DFT results

We ran MACE-MPA-0 (machine-learned potential) on Hf2CO (R-3m) and found that its formation energy per atom is -1.9 eV/atom.
When PbSnC2 (P3m1) is calculated with PBE, the formation energy per atom is 1.1 eV/atom.
When MgO (R-3m) is calculated with PBE, the formation energy per atom is -2.7 eV/atom. In experiments on MgO (fcc, Fm-3m), the formation enthalpy is -143.84 kcal/mol (298 K).
When Na4Au3 (Cmmm) is calculated with rev-vdW-DF2 (remark: doubtful: it includes the strain energy of another functional's geometry), the formation energy per atom is -0.2 eV/atom.
We ran BLYP on ordered Hf0.5Zr0.5Mo2N3 (R3) (remark: doubtful: it includes the strain energy of another functional's geometry) and found that its formation energy per atom is -0.9 eV/atom.
When ilmenite CdSnO3 (R-3) is calculated with SCAN (remark: doubtful: it includes the strain energy of another functional's geometry), the formation energy per atom is -1.7 eV/atom.
We ran MACE-MPA-0 (machine-learned potential) on Ti2AgZn (P4/mmm) and found that its formation energy per atom is 0.0 eV/atom.
We ran MACE-MPA-0+D3(BJ) (machine-learned potential) on 4H-ZnS and found that its formation energy per atom is -0.9 eV/atom. Experimentally, ZnS (phase not stated) has a formation enthalpy of -201.7 kJ/mol, or -1.0451 eV/atom (298 K).
When HfSi2N3 (I4/mmm) is calculated with MACE-MPA-0 (machine-learned potential), the formation energy per atom is -0.4 eV/atom.
When Zn4S3Te (Cm) is calculated with PBE, the formation energy per atom is -0.7 eV/atom.
We ran AM05 on Fe7Pt8Co (Cmmm) (remark: doubtful: it includes the strain energy of another functional's geometry) and found that its formation energy per atom is -0.2 eV/atom.
When Mo3Zr2N5 (R-3m) is calculated with SCAN, the formation energy per atom is -0.9 eV/atom.